DFT results

When ordered GeZr0.5Ti0.5O4 (Cmm2) is calculated with LAK, the theoretical direct band gap is 2.523 eV.

When ordered Sn0.75Ge0.25 (Fm-3m) is calculated with HSE03, the average volume per atom is 24.8 Å3/atom.

When Pb2MgS3 (P-3m1) is calculated with DFT-PBEsol, the min. optical phonon freq. at Γ (imag. as negative) is 49.58 cm⁻¹.

When Rh3P3ICl5 (P31m) is calculated with r2SCAN+rVV10 (remark: doubtful: it includes the strain energy of another functional's geometry), the formation energy referenced to the P3m1 phases of RhPCl2 and RhPI2 is 7.632 meV per atom.

We ran r2SCAN+D3(BJ) on SrSi2 (P63mc) and found that its mean density of states in a window of roughly ±0.2 eV centred on E_F is 0.119 states/eV per atom.

We ran DFT-PBEsol on SnHf4O9 (C2) and found that its theoretical direct band gap is 3.536 eV.

We ran DFT-r2SCAN on ordered Hf0.5Zr0.5O2 (P-4m2) (at 10 gigapascals) and found that its average volume per atom is 10.6 Å3/atom.

We ran DFT (LDA) on InAl3N2As2 (P3m1) and found that its elastic modulus C33 is 206.0 GPa, its elastic modulus C44 is 38.50 GPa, its Poisson's ratio (Voigt–Reuss–Hill average) is 0.321, its Vickers hardness (empirical model) is 6.250 GPa, its polycrystalline longitudinal elastic wave velocity v_l is 5.885 km/s and its transverse wave speed c_T in a polycrystalline solid is 3.020 km/s.